Cl4Ge2Sn [No. 164] | HSEsol | computed band gap 0.9 eV
Cl3Li5O [No. 129], NSP calculation | r²SCAN | rigidity modulus 28 GPa | elastic modulus 68 GPa
Nb3O10Pm2 [No. 139] | r²SCAN (remark: 4f moments left out) | total magnetic moment per atom 0.0 μ_B/atom
spinel CoNi2O4 [No. 227] | r2SCAN linear response, Monte Carlo | T_C (linear response) 1125 K
Cs2PbO2F2 [I4/mmm] | HSE06 | computed band gap 0.0 eV
Fe3BO6 [Pnma] | r²SCAN | computed E_g^dir 1.22 eV
BIr3Tm [No. 221] | PBE | formation energy per atom -0.7 eV atom⁻¹
F12Li2V5 [No. 12] | r2SCAN+rVV10 | formation energy per atom -3.1 eV atom⁻¹